Computed values

Within harmonic transition-state theory on r²SCAN+rVV10//rev-vdW-DF2, the reaction CH3NCH* + O* → CH3NC* + OH* on Mo(321) (remark: the same calculation in rev-vdW-DF2 missed its lab check on barriers) is found to have a common logarithm of the rate constant of the forward reaction in s⁻¹ per site, at 200 °C and unit coverages of -1.6, a common logarithm of the rate constant of the forward reaction in s⁻¹ per site, at 300 °C and unit coverages of 0.9, a common logarithm of the rate constant of the forward reaction in s⁻¹ per site, at 400 °C and unit coverages of 2.7 and a log₁₀(k_−1/s⁻¹), reverse step, per site with θ = 1 for each reacting adsorbate, T = 300 °C of 3.7.

the SiCl₂I* → SiClI* + Cl* step on the Si-terminated RhSi(011) slab (MnP prototype, axes b < a < c) was studied in harmonic transition-state theory on r²SCAN+rVV10//rev-vdW-DF2 (remark: the same calculation in rev-vdW-DF2 missed its lab check on barriers; the saddle has no imaginary mode on a rigid slab), where its 200 °C forward rate constant, log10(k/s⁻¹) equals 11.8, its 300 °C forward rate constant, log10(k/s⁻¹) equals 11.9, its 400 °C forward rate constant, log10(k/s⁻¹) equals 12.0 and its log₁₀(k_−1/s⁻¹), reverse step, per site with θ = 1 for each reacting adsorbate, T = 300 °C equals 5.8.

*Ir(CH₂CHCH₂) + *O → *Ir(CH₂CCH₂) + *OH on Ir(211) was studied in harmonic transition-state theory on r²SCAN+rVV10//rev-vdW-DF2 (remark: the same calculation in rev-vdW-DF2 missed its lab check on barriers), where its common logarithm of the rate constant of the forward reaction in s⁻¹ per site, at 200 °C and unit coverages equals -4.5, its common logarithm of the rate constant of the forward reaction in s⁻¹ per site, at 300 °C and unit coverages equals -1.5, its common logarithm of the rate constant of the forward reaction in s⁻¹ per site, at 400 °C and unit coverages equals 0.7 and its log₁₀(k_−1/s⁻¹), reverse step, per site with θ = 1 for each reacting adsorbate, T = 300 °C equals -1.3.

Co(cyclo-C(CHCH₃)CHCHCHCH)* → Co* + cyclo-C(CHCH₃)CHCHCHCH* on Co(0001) was studied in harmonic transition-state theory on optB88-vdW//rev-vdW-DF2 (remark: the same calculation in rev-vdW-DF2 missed its lab check on barriers), where its 200 °C forward rate constant, log10(k/s⁻¹) equals 10.4, its 300 °C forward rate constant, log10(k/s⁻¹) equals 10.8, its 400 °C forward rate constant, log10(k/s⁻¹) equals 11.0 and its log₁₀(k_−1/s⁻¹), reverse step, per site with θ = 1 for each reacting adsorbate, T = 300 °C equals 9.7.

Within harmonic transition-state theory on RPBE//rev-vdW-DF2, HCOOH* → COOH* + H* on Rh(111) already carrying 3.0 × 10¹⁴ CH₂CHCH₂/cm² (slab cell with a surface area of 1.01 nm²) (remark: the reactant is unbound in this method, so this means little) is found to have a 200 °C forward rate constant, log10(k/s⁻¹) of 8.6, a 300 °C forward rate constant, log10(k/s⁻¹) of 9.4 and a 400 °C forward rate constant, log10(k/s⁻¹) of 9.9.

Within harmonic transition-state theory on r²SCAN+rVV10//rev-vdW-DF2, the CHNH_ads → CNH_ads + H_ads step on the Ru/Si-terminated surface of CsCl-type RuSi(110) (remark: the same calculation in rev-vdW-DF2 missed its lab check on barriers) is found to have a 200 °C forward rate constant, log10(k/s⁻¹) of 6.2, a 300 °C forward rate constant, log10(k/s⁻¹) of 7.4, a 400 °C forward rate constant, log10(k/s⁻¹) of 8.2 and a log₁₀(k_−1/s⁻¹), reverse step, per site with θ = 1 for each reacting adsorbate, T = 300 °C of 5.1.

the process Hf(NH)Cl₃(a) → Hf(HCl)NCl₂(a) at the Hf/N-terminated HfN(100) surface was studied in harmonic transition-state theory on RPBE//rev-vdW-DF2 (remark: the program warned about an electronic state; probably too high; no saddle, and the path may rise further), where its 200 °C forward rate constant, log10(k/s⁻¹) equals -18.4, its 300 °C forward rate constant, log10(k/s⁻¹) equals -12.8 and its 400 °C forward rate constant, log10(k/s⁻¹) equals -8.8.

the reaction IrCl2* + H* → IrCl* + HCl* on Si-terminated IrSi(011) (axes b < a < c) was studied in harmonic transition-state theory on rev-vdW-DF2 (remark: this method missed its lab check on barriers), where its common logarithm of the rate constant of the forward reaction in s⁻¹ per site, at 200 °C and unit coverages equals 1.8, its common logarithm of the rate constant of the forward reaction in s⁻¹ per site, at 300 °C and unit coverages equals 3.8, its common logarithm of the rate constant of the forward reaction in s⁻¹ per site, at 400 °C and unit coverages equals 5.3 and its log₁₀(k_−1/s⁻¹), reverse step, per site with θ = 1 for each reacting adsorbate, T = 300 °C equals 10.0.

the elementary step SiH* → H* + Si* on the Si-terminated CoSi₂(111) slab was studied in harmonic transition-state theory on r²SCAN+rVV10//rev-vdW-DF2 (remark: the same calculation in rev-vdW-DF2 missed its lab check on barriers), where its 200 °C forward rate constant, log10(k/s⁻¹) equals 1.2, its 300 °C forward rate constant, log10(k/s⁻¹) equals 3.3, its 400 °C forward rate constant, log10(k/s⁻¹) equals 4.8 and its log₁₀(k_−1/s⁻¹), reverse step, per site with θ = 1 for each reacting adsorbate, T = 300 °C equals 4.3.

the reaction CH3OH* → CH3* + OH* on Ni(111) was studied in harmonic transition-state theory on RPBE//rev-vdW-DF2, where its 200 °C forward rate constant, log10(k/s⁻¹) equals -5.7, its 300 °C forward rate constant, log10(k/s⁻¹) equals -2.5, its 400 °C forward rate constant, log10(k/s⁻¹) equals -0.2, its log₁₀(k_−1/s⁻¹), reverse step, per site with θ = 1 for each reacting adsorbate, T = 300 °C equals -4.6 and its log10 of the reaction probability per gas-surface collision at 300 °C equals -18.8.

*CCC(CH₃)CO + *O → *CCC(CH₂)CO + *OH on Ru(101̄5) was studied in harmonic transition-state theory on RPBE//rev-vdW-DF2, where its common logarithm of the rate constant of the forward reaction in s⁻¹ per site, at 200 °C and unit coverages equals -4.5, its common logarithm of the rate constant of the forward reaction in s⁻¹ per site, at 300 °C and unit coverages equals -1.7, its common logarithm of the rate constant of the forward reaction in s⁻¹ per site, at 400 °C and unit coverages equals 0.4 and its log₁₀(k_−1/s⁻¹), reverse step, per site with θ = 1 for each reacting adsorbate, T = 300 °C equals 3.5.

Within harmonic transition-state theory on rev-vdW-DF2, the formation of Al(N(CH₃)₂)* and (Cp)* from Al(N(CH₃)₂)(Cp)* on CoAl(110) with a terminating layer of Al and Co atoms (remark: this method missed its lab check on barriers) is found to have a 200 °C forward rate constant, log10(k/s⁻¹) of 9.2, a 300 °C forward rate constant, log10(k/s⁻¹) of 10.0, a 400 °C forward rate constant, log10(k/s⁻¹) of 10.6 and a log₁₀(k_−1/s⁻¹), reverse step, per site with θ = 1 for each reacting adsorbate, T = 300 °C of 9.9.

the reaction CH3CH2CHC* → CH3CHCHC* + H* on Ni/Si-terminated NiSi(010) (axes b < a < c) was studied in harmonic transition-state theory on RPBE//rev-vdW-DF2, where its 200 °C forward rate constant, log10(k/s⁻¹) equals 6.0, its 300 °C forward rate constant, log10(k/s⁻¹) equals 7.3, its 400 °C forward rate constant, log10(k/s⁻¹) equals 8.2 and its log₁₀(k_−1/s⁻¹), reverse step, per site with θ = 1 for each reacting adsorbate, T = 300 °C equals 6.7.

the reaction Ti(CH3)* → Ti* + CH3* on Si-terminated C54-TiSi2(111) was studied in harmonic transition-state theory on RPBE//rev-vdW-DF2, where its 200 °C forward rate constant, log10(k/s⁻¹) equals 7.3, its 300 °C forward rate constant, log10(k/s⁻¹) equals 8.0, its 400 °C forward rate constant, log10(k/s⁻¹) equals 8.5 and its log₁₀(k_−1/s⁻¹), reverse step, per site with θ = 1 for each reacting adsorbate, T = 300 °C equals 12.1.

Within harmonic transition-state theory on rev-vdW-DF2, W(OH)* → W* + OH* on the W(110) surface (remark: this method missed its lab check on barriers) is found to have a 200 °C forward rate constant, log10(k/s⁻¹) of 2.9, a 300 °C forward rate constant, log10(k/s⁻¹) of 4.5, a 400 °C forward rate constant, log10(k/s⁻¹) of 5.6 and a log₁₀(k_−1/s⁻¹), reverse step, per site with θ = 1 for each reacting adsorbate, T = 300 °C of 6.8.

Within harmonic transition-state theory on r²SCAN+rVV10//rev-vdW-DF2, the surface reaction Al(CH₃CH(CH₂)CH₃)3F(ads) → Al(CH₃CH(CH₂)CH₃)3(ads) + F(ads) on Al₃Ta(110) with Al termination (remark: the same calculation in rev-vdW-DF2 missed its lab check on barriers) is found to have a 200 °C forward rate constant, log10(k/s⁻¹) of 1.3, a 300 °C forward rate constant, log10(k/s⁻¹) of 3.4, a 400 °C forward rate constant, log10(k/s⁻¹) of 5.0 and a log₁₀(k_−1/s⁻¹), reverse step, per site with θ = 1 for each reacting adsorbate, T = 300 °C of 8.8.

decomposition of adsorbed Ti(NH)F to adsorbed TiF and adsorbed NH on N/Ti-terminated TiN(100) was studied in harmonic transition-state theory on optB88-vdW//rev-vdW-DF2 (remark: the same calculation in rev-vdW-DF2 missed its lab check on barriers), where its 200 °C forward rate constant, log10(k/s⁻¹) equals -16.0, its 300 °C forward rate constant, log10(k/s⁻¹) equals -10.9, its 400 °C forward rate constant, log10(k/s⁻¹) equals -7.3 and its log₁₀(k_−1/s⁻¹), reverse step, per site with θ = 1 for each reacting adsorbate, T = 300 °C equals 9.1.

AlH₂I* → AlH₂* + I* on Al/Ni-terminated NiAl(110) was studied in harmonic transition-state theory on optB88-vdW//rev-vdW-DF2 (remark: the same calculation in rev-vdW-DF2 missed its lab check on barriers), where its 200 °C forward rate constant, log10(k/s⁻¹) equals 12.0, its 300 °C forward rate constant, log10(k/s⁻¹) equals 12.1, its 400 °C forward rate constant, log10(k/s⁻¹) equals 12.2, its log₁₀(k_−1/s⁻¹), reverse step, per site with θ = 1 for each reacting adsorbate, T = 300 °C equals 11.2 and its log10 of the reaction probability per gas-surface collision at 300 °C equals 0.0.

Within harmonic transition-state theory on r²SCAN+rVV10//rev-vdW-DF2, SiBr₃(ads) → SiBr₂(ads) + Br(ads) on hexagonal MoSi₂(101̄1) (Si termination) (remark: the same calculation in rev-vdW-DF2 missed its lab check on barriers; the surface itself rearranges) is found to have a 200 °C forward rate constant, log10(k/s⁻¹) of 11.1, a 300 °C forward rate constant, log10(k/s⁻¹) of 11.4, a 400 °C forward rate constant, log10(k/s⁻¹) of 11.7 and a log₁₀(k_−1/s⁻¹), reverse step, per site with θ = 1 for each reacting adsorbate, T = 300 °C of 2.8.

the reaction Mo(HN(CH3)2)N* → MoN* + HN(CH3)2* on Mo/N-terminated β-Mo2N(001) was studied in harmonic transition-state theory on rev-vdW-DF2 (remark: this method missed its lab check on barriers; the program warned about an electronic state), where its 200 °C forward rate constant, log10(k/s⁻¹) equals 1.8, its 300 °C forward rate constant, log10(k/s⁻¹) equals 3.8 and its 400 °C forward rate constant, log10(k/s⁻¹) equals 5.2.

the reaction AlH(CH3)I* → Al(CH3)I* + H* on Al-terminated Al3Ti(110) was studied in harmonic transition-state theory on rev-vdW-DF2 (remark: this method missed its lab check on barriers), where its 200 °C forward rate constant, log10(k/s⁻¹) equals 9.7, its 300 °C forward rate constant, log10(k/s⁻¹) equals 10.3, its 400 °C forward rate constant, log10(k/s⁻¹) equals 10.8, its log₁₀(k_−1/s⁻¹), reverse step, per site with θ = 1 for each reacting adsorbate, T = 300 °C equals 10.3 and its log10 of the reaction probability per gas-surface collision at 300 °C equals 0.0.

the reaction Al(CH3CH(CH2)CH3)3* + ScCp2Cl* → Al(CH3CH(CH2)CH3)3Cl* + ScCp2* on Al/Sc-terminated Al3Sc(111) was studied in harmonic transition-state theory on optB88-vdW//rev-vdW-DF2 (remark: the same calculation in rev-vdW-DF2 missed its lab check on barriers; the path may rise further; only an estimate, as no saddle converged), where its common logarithm of the rate constant of the forward reaction in s⁻¹ per site, at 200 °C and unit coverages equals 7.3, its common logarithm of the rate constant of the forward reaction in s⁻¹ per site, at 300 °C and unit coverages equals 8.3, its common logarithm of the rate constant of the forward reaction in s⁻¹ per site, at 400 °C and unit coverages equals 9.0 and its log₁₀(k_−1/s⁻¹), reverse step, per site with θ = 1 for each reacting adsorbate, T = 300 °C equals 12.2.

SiF₂N(CH₃)₂* → N(CH₃)₂* + SiF₂* on Si-terminated NiSi₂(111) was studied in harmonic transition-state theory on optB88-vdW//rev-vdW-DF2 (remark: the same calculation in rev-vdW-DF2 missed its lab check on barriers), where its 200 °C forward rate constant, log10(k/s⁻¹) equals 7.1, its 300 °C forward rate constant, log10(k/s⁻¹) equals 8.2, its 400 °C forward rate constant, log10(k/s⁻¹) equals 9.0 and its log₁₀(k_−1/s⁻¹), reverse step, per site with θ = 1 for each reacting adsorbate, T = 300 °C equals 9.1.

the reaction SiCl2N(CH3)2* → N(CH3)2* + SiCl2* on Co/Si-terminated CoSi(100) was studied in harmonic transition-state theory on rev-vdW-DF2 (remark: this method missed its lab check on barriers), where its 200 °C forward rate constant, log10(k/s⁻¹) equals 5.0, its 300 °C forward rate constant, log10(k/s⁻¹) equals 6.5, its 400 °C forward rate constant, log10(k/s⁻¹) equals 7.6 and its log₁₀(k_−1/s⁻¹), reverse step, per site with θ = 1 for each reacting adsorbate, T = 300 °C equals 9.7.

Within harmonic transition-state theory on optB88-vdW//rev-vdW-DF2, the reaction WOCl2* → WOCl* + Cl* on Si-terminated tetragonal WSi2(112) (remark: the same calculation in rev-vdW-DF2 missed its lab check on barriers) is found to have a 200 °C forward rate constant, log10(k/s⁻¹) of 12.0, a 300 °C forward rate constant, log10(k/s⁻¹) of 12.1, a 400 °C forward rate constant, log10(k/s⁻¹) of 12.2 and a log₁₀(k_−1/s⁻¹), reverse step, per site with θ = 1 for each reacting adsorbate, T = 300 °C of 2.7.